DFT results

Crystal	System	Theory	Remark	C_Q (e²qQ/h) of ¹⁷O [MHz]
In-Zn-O in the amorphous phase (In:Zn at. ratio 2:1)	O atom (bonded to 2 In and 2 Zn; 3.10 Å from the defect) at an O vacancy holding one H (charge -1; as H on metal; the missing O was bonded to 3 In; nearest metals In at 1.8 Å, In at 2.0 Å, In at 3.0 Å, In at 3.5 Å and Zn at 3.5 Å)	LAK on r2SCAN geometries	such values missed their lab check; a learned potential made the glass; it may ionize in a larger cell; metals trap two of the electrons, and in HSE06 such forms are almost never as stable as charge +1; includes a lasting rearrangement of the glass	-2.19